CaF2-type cobalt disilicide, neutral Si vacancy (VSi), 24-atom cell, Co-rich by MACE-MPA-0 (machine-learned potential) -> defect formation energy 1.50 eV
hexagonal InGaO<sub>3</sub>(10-10) surface, 11.5 Å film by hybrid DFT (HSE06) -> ionization potential 7.00 eV
Fe2PtNi9 in P-3m1, (0001) surface, 18.6 Å film by PW91 -> density of states within about 0.2 eV of the Fermi level 1.115 states/eV per atom, spin polarisation near the Fermi level -65.86 %, largest spin moment on one atom 3.091 μB
In<sub>2</sub>Ga<sub>2</sub>SSe<sub>3</sub> in P3m1, #156, neutral Se vacancy (VSe) (site 3 of 3), 32-atom cell by PBE+D3(BJ) -> mean outward shift of the defect site's first shell of neighbours -0.150 Å, largest shift of a host atom 0.151 Å